{"formula": "OsAl", "sg": "Pm-3m", "case": "dissolved Ga, rich limits set by the pure elements or spontaneous vacancies, ignoring other compounds", "xc": "optB86b-vdW on r2SCAN geometries", "remark": "the same calculation in r2SCAN missed its lab check; this route is in doubt", "activation energy for Os-vacancy-mediated diffusion at equilibrium under Os-rich conditions, referenced to the most stable site [eV]": 4.32, "equilibrium E_a for Al-vacancy-assisted diffusion from the ground-state site, Os-rich [eV]": 5.65, "equilibrium E_a for Os-vacancy-assisted diffusion from the ground-state site, Al-rich [eV]": 3.34, "activation energy for Al-vacancy-mediated diffusion at equilibrium under Al-rich conditions, referenced to the most stable site [eV]": 7.62}